According to B3LYP-D4/C-PCM, the Zr(OH)3-OZr(OH)3 cluster model of ZrO2 at the second transition state of Zr–O cleavage by F⁻(aq) (2 further explicit waters, etchant at 1 mol/L, a path on which the metal first binds the new group; at this point: H transfer) has a Zr–O distance to the leaving group of 2.035 Å and an abs(ν_imag) of 1245 cm⁻¹.